Simulation summary

According to MACE-MPA-0 (machine-learned potential), rhombohedral MnNiTi₂O₆ (space group R3, rhombohedral) (remark: not the ground state) has a V/N of 11.0 Å³/atom. At the GW (G₀W₀@PBE) level, wurtzite Si₀.₅Ge₀.₅ (space group P6₃mc, hexagonal) shows a calculated Eg^dir of 1.090 eV.